Simulation summary

Within DFT-PBEsol, Pb substituting for In in In2Si2O7 (Fd-3m) (1 in 8) is found to have a computed gap between filled and empty levels of 0.000 eV.
Within DFT-r2SCAN, neutral antisite Sr on the Zn sublattice in SrIrZnO5 (C2/c) (32-atom cell, chemical potentials of the pure elements) (remark: doubtful) is found to have a formation energy of -1.2 eV.
Within DFT-PBEsol, PtCu2(11-20) (P-3m1) (film 8.0 angstroms in thickness) is found to have a work function of 4.8 eV.
Within r2SCAN+rVV10, Cr incorporated on the Al sublattice in gamma TiAl (1 out of 16) is found to have a substitution energy of 1.5 eV.